Simulation summary

crystal, functional, remark, second-lowest directional hopping barrier for surface diffusion [eV]
a single S adatom on Ru(10-10), r²SCAN+rVV10, this method missed its lab check on barriers; the program warned about an electronic state; the slab's magnetism may be an artefact, 0.776
a single Co adatom on Cu(100) with W in a quarter of its top layer, GGA-PBEsol, "not checked against measurements; a lower site may have been missed; the adatom is metastable, as it's lower once it enters or rearranges the surface; the adatom is partly embedded, or the surface buckles under it; probably depends on the cell's size; the added element's arrangement is assumed", 0.646